Computed values

Compound & Case & Theory & Remark & Result \\
\hline
B_Si at a Si dangling-bond site backed by three C atoms near the SiO$_{2}$/4H-SiC{0001} interface & Si-face (0001) 4H-SiC under study at interface 1 with SiO$_{2}$, defect depth 0.8 Å in the 4H-SiC & HSE06 & one site in one model & total spin magnetic moment (q = -1) 1 μ_B; d(B–C), shortest bond of the B atom, q = -1 1.667 Å; Q(B) from IAO analysis, charge state -1 -0.05 e; maximum on-site spin moment from Hirshfeld partitioning, on B, charge state -1 0.29 μ_B \\
(Al_Ga + F) near the a-SiO$_{2}$/a-InGaZnO$_{4}$ interface (model 2) & 6.4 Å deep in a-InGaZnO$_{4}$, measured from interface 1 & HSE06 & one site in one model; the passivant doesn't stay bonded at the defect & total spin magnetic moment (q = -1) 0.00 μ_B \\
interstitial H near the interface of SiO2 on Si(001) under 1.5% biaxial compression & d = 8.3 Å into Si from interface 1, 2-fold Si coordination for q = +1, 1-fold for q = -1 & HSE06 & one site in one model & total spin magnetic moment (q = -1) 0.00 μ_B; d(H–Si), shortest bond of the H atom, q = -1 1.704 Å; Q(H) from IAO analysis, charge state -1 -0.25 e \\
oxygen interstitial near the heterointerface of an amorphous Al$_{2}$O$_{3}$ film on amorphous InGaZnO$_{4}$ & 5.3 Å into the amorphous InGaZnO4 from interface 2, bonded to 1 Ga + 1 O + 1 Zn at charge +2, bonded to 1 Ga + 2 In at charge -2 & HSE06 & one site in one model; its depth differs with its charge & total spin magnetic moment (q = -2) 0.00 μ_B; d(O–Ga), shortest bond of the O atom, q = -2 1.875 Å; Q(O) from IAO analysis, charge state -2 -0.83 e \\